Simulation summary

Formula, Symmetry, System, Theory, Remark, Result
Ag2Ga2S3Te, C2, "+1.5% biaxial strain in the (010) plane, other dimensions held", r2SCAN, without LO-TO splitting, highest zone-center phonon 327 cm-1
ordered Ba0.5Ca0.5, "P4/mmm, no. 123", -, PBEsol, -, "density of states within about 0.2 eV of the Fermi level 1.701 states/eV per atom; mean Fermi velocity 2.493 10⁵ m/s; Drude plasma energy (mean over directions) 2.591 eV; resistivity times mean free path, ρλ (mean over directions) 19.86 10⁻¹⁶ Ω m²"
Y2ScCu2AgO6, "C2, no. 5", -, MACE-MPA-0+D3(BJ) (machine-learned potential), -, formation energy -2.4 eV/atom
K4SiGeSb4, "I222, no. 23", -, MS2, doubtful: it includes the strain energy of another functional's geometry, formation energy -0.3 eV/atom
In3AlPAs3, "R3m, no. 160", -, r2SCAN0, -, calculated band gap 2.0 eV
Ca2GeS3, P-3m1, -, PBEsol, -, density 3.200 g/cm³; mean distance to the nearest neighbour 2.770 Å; lattice constant a 3.931 Å; lattice constant c 9.654 Å; mean distance from the Ge site to its 6 nearest neighbours 2.738 Å
Ag2AuAsSe4, "I-4, no. 82", -, HSE06, doubtful, calculated smallest direct gap 0.206 eV
RbSrH2F, "P4/mmm, no. 123", cell parameters taken from RbCaH2F, PET-MAD-S 1.6 (machine-learned potential), -, lowest optical phonon at the zone centre (negative if imaginary) -120.8 cm⁻¹